First-principles data

Crystal; Symmetry; Case; Theory; Remark; Formation enthalpy [eV]; experimental value
sulvanite-type Cu3TaSe4; P-43m; neutral Se vacancy, 32-atom cell, from the pure elements; GGA-PBEsol; -; 3.87; -
GaBAsSb; R3m; neutral Sb-on-Ga antisite, 28-atom cell, from the pure elements; MACE-MPA-0 (machine-learned potential); -; 1.23; -
TiNbRu2; No. 225; neutral Nb vacancy, 32-atom supercell, elemental reference states; GGA-PBEsol; -; 1.21; -
TiMoC2; No. 166; neutral Ti-on-Mo antisite defect, 28-atom supercell, elemental reference states; RPBE; doubtful: it includes the strain energy of another functional's geometry; -1.83; -
HfSn3S8; No. 166; neutral Sn-on-S antisite defect (next to 3 Sn), 24-atom supercell, elemental reference states; PET-OMAD-S (machine-learned potential); -; 0.77; -
CdHgTe2; P3m1; neutral Cd-on-Te antisite (next to 1 Cd and 3 Hg), 36-atom cell, from the pure elements; PET-OMat-S (machine-learned potential); -; 1.65; -
GaAlPAs; No. 25; neutral As-on-Al antisite defect (site 3 of 3), 24-atom supercell, elemental reference states; GGA-PBEsol; -; 2.48; -
Au (gold); No. 225; neutral vacancy, 27-atom supercell, elemental reference states; GGA-PBE; doubtful: it includes the strain energy of another functional's geometry; 0.36; Au (fcc, Fm-3m): vacancy formation energy 0.98 eV
ScInO3; No. 194; neutral O vacancy (3-fold site), 30-atom supercell, elemental reference states; WC; doubtful: it includes the strain energy of another functional's geometry; 6.49; -
In2Al2P3As; No. 160; neutral In vacancy (next to 4 P), 32-atom supercell, elemental reference states; r²SCAN; doubtful; 4.44; -
SnPt3S4Se4; P2/m; neutral Pt-on-Se antisite (next to 1 Pt and 2 Sn), 24-atom cell, from the pure elements; GGA-PBE; doubtful: it includes the strain energy of another functional's geometry; 1.25; -
Hf3Si3P8; C2; neutral Hf-on-Si antisite (6-fold site), 28-atom cell, from the pure elements; r²SCAN; -; -2.69; -
SnSiO4; No. 65; neutral Sn-on-Si antisite defect, 24-atom supercell, elemental reference states; LAK; doubtful: it includes the strain energy of another functional's geometry; 2.46; -
LiGaS2; P3m1; neutral Li-on-Ga antisite, 36-atom cell, from the pure elements; PET-OMat-S+D3(BJ) (machine-learned potential); -; 0.71; -
ZrCr2N3; Fmmm; neutral Zr vacancy, 24-atom cell, from the pure elements; PET-OMat-S (machine-learned potential); -; 3.78; -
AuCu3-type LuPd3; -; neutral Lu vacancy, lutetium-rich, 32 atoms/cell; r²SCAN; -; 5.62; -
PtCu3Al8; No. 21; neutral Al-on-Cu antisite defect (site 2 of 3), 36-atom supercell, elemental reference states; RPBE; doubtful: it includes the strain energy of another functional's geometry; 0.81; -
Mo2SSeTe2; No. 156; neutral Te vacancy (site 2 of 2), 24-atom supercell, elemental reference states; LDA; doubtful: it includes the strain energy of another functional's geometry; 2.42; -
TiIrO4; No. 65; neutral Ti vacancy, 24-atom supercell, elemental reference states; MACE-MPA-0 (machine-learned potential); -; 8.59; -
HfMoS3Te; No. 156; neutral S vacancy (site 3 of 3), 24-atom supercell, elemental reference states; GGA-PBE; doubtful: it includes the strain energy of another functional's geometry; 3.29; -
Pd6GeSi2; P3; neutral Si-on-Pd antisite (11-fold site), 27-atom cell, from the pure elements; PET-MAD-S 1.6 (machine-learned potential); -; 1.78; -
GaAlAsSb; No. 160; neutral Ga-on-As antisite defect, 28-atom supercell, elemental reference states; GGA-PBE; doubtful: it includes the strain energy of another functional's geometry; 1.86; -
PbMg2S3O12; No. 176; neutral Mg vacancy, 36-atom supercell, elemental reference states; GGA-PBE; doubtful; 8.25; -
In2AsSb; No. 156; neutral In-on-As antisite defect, 36-atom supercell, elemental reference states; SevenNet-0 (machine-learned potential); -; 1.01; -